DFT results

HISS run on Al vacancy close to the Si₃N₄/Al₀.₂₅Ga₀.₇₅N interface for the two polar orientations of Al₀.₂₅Ga₀.₇₅N, 1.4 Å into the Al₀.₂₅Ga₀.₇₅N from interface 2 (N-face (0001̄) Al₀.₂₅Ga₀.₇₅N against Si₃N₄), site bonded to 4 N (remark: one site in one model; includes a wider rearrangement of the stack; not converged with the cell's size; the same calculation in HSE06 missed its lab check) finished: Fermi level position above the Al₀.₂₅Ga₀.₇₅N VBM where the stable charge state changes between -1 and -2 = 2.73 eV, Fermi level position above the Al₀.₂₅Ga₀.₇₅N VBM where the stable charge state changes between -2 and -3 = 2.74 eV
DFT (r2SCAN) run on Al vacancy close to the Al₀.₂₅Ga₀.₇₅N(0001)/Al₂O₃ interface, Al₀.₂₅Ga₀.₇₅N (0001) Ga-face against Al₂O₃, interface 1, 0.8 Å into Al₀.₂₅Ga₀.₇₅N, site bonded to 3 N + 1 O (remark: one site in one model; a metastable level in HSE06; a broken-symmetry spin state; the same calculation in HSE06 missed its lab check) finished: Fermi level position above the Al₀.₂₅Ga₀.₇₅N VBM where the stable charge state changes between 0 and -1 = 0.56 eV
HISS run on H interstitial at SiO₂/polar Al₀.₂₅Ga₀.₇₅N interfaces, d = 3.6 Å into a-SiO₂ from the metal-polar (0001) Al₀.₂₅Ga₀.₇₅N interface (#1), bound to 1 O (q = +1) and to 1 Si (q = -1) (remark: one site in one model; one charge is only metastable; the defect moves or rebonds away from this site; not converged with the cell's size; its depth differs with its charge; the same calculation in HSE06 missed its lab check) finished: Fermi level position above the Al₀.₂₅Ga₀.₇₅N VBM where the stable charge state changes between +1 and 0 = 4.91 eV